When the first transition state in the aqueous cleavage of the Ti-O bond of Ti(OH)3-OTi(OH)3 (a cluster model of TiO2) by HF2⁻ with NH4⁺ (3 further explicit waters, etchant at 1 mol/L, its parts already together, a path on which the metal first binds the new group; at this point: Ti-F forms and H transfer) is calculated with ωB97M-V/SMD//B3LYP-D4, the Ti-O Wiberg bond order (bond to the leaving group) is 1.13, the intrinsic atomic orbital charge on the central Ti is 1.48 e, the intrinsic atomic orbital charge on the leaving O is -0.74 e and the Ti-F Wiberg bond order (forming bond) is 0.11.